Calculated properties

Formula  Symmetry  System  Theory  Remark  Result
Ti₂CrGe₂  No. 127  W_Ti center, 1 of 12 replaced  r2SCAN+SOC  -  density of states N(E) averaged over approximately E_F ± 0.4 eV 0.552 states/eV per atom
Sn₂ZnBeAs₄ (100) surface  No. 82  8.6-Å-thick slab  DFT-PBEsol  -  calculated minimum direct band gap 0.633 eV
CaZrNi2Sb2  R3m  (11-20) surface, 8.7 Å film  DFT-r2SCAN  -  mean nearest-neighbour (NN) spacing 2.558 Å; height difference between the highest and lowest nuclei in the film 6.982 Å; shortest interatomic distance d_min 2.444 Å
Sr2HfTiO6  C2/m  neutral Hf-on-Sr antisite, 30-atom cell, from the pure elements  r2SCAN+rVV10  doubtful: it includes the strain energy of another functional's geometry  energy of formation 2.62 eV
ScLa₂Te₂S₂  No. 139  neutral Nᵢ center, supercell size: 35 atoms  HSE12s  -  density of states N(E) averaged over approximately E_F ± 0.4 eV 0.312 states/eV per atom
Sn₄GeTe₅  No. 79  In_Ge center, 1 of 4 replaced  DFT-r2SCAN  -  unit-cell edge length a 9.963 Å; c-axis length 6.362 Å; average bond length at the dopant site (5 nearest neighbors) 3.185 Å; change in average atomic volume -0.631 %
AuPtCaSr  -  (110) thin film, ~8 Å thick, outermost Au replaced by Ag  DFT (LDA)  -  density of states N(E) averaged over approximately E_F ± 0.2 eV 0.414 states/eV per atom
Ga₄Zn₅Ag  No. 166  neutral Nᵢ center, supercell size: 40 atoms  BEEF-vdW  -  density of states N(E) averaged over approximately E_F ± 0.4 eV 0.295 states/eV per atom
TiVCrMn  F-43m  -  MACE-MPA-0 (machine-learned potential)  -  V/N 12.9 Å3/atom
CuNb2O6  P-1  Au substituting for Cu, 1 in 4  DFT-PBEsol  not the ground state  maximum site-projected spin moment 0.461 μ_B
Ni₄PtLa  No. 65  -  DFT-r2SCAN  -  V/N 14.9 Å3/atom
Ga₅In₃Se₆S₂  No. 6  Al_Ga center (site 4 of 5), 1 of 10 replaced  r2SCAN+D3(BJ)  -  substitution energy -0.44 eV
GaCu₂Ni₃  No. 164  -  BEEF-vdW  -  density of states N(E) averaged over approximately E_F ± 0.4 eV 0.475 states/eV per atom
SnTiZr  No. 157  neutral Vac_Ti center, 27-atom simulation cell, with respect to the elemental phases  optB88-vdW  doubtful: it includes the strain energy of another functional's geometry  energy of formation 1.39 eV
AlGaBaTe₄ (100) surface  No. 125  16.8-Å-thick slab  DFT-PBEsol  -  ionization energy 5.30 eV
Al₄Ni₃Rh  No. 123  -  DFT-HSE06  -  density of states N(E) averaged over approximately E_F ± 0.4 eV 0.282 states/eV per atom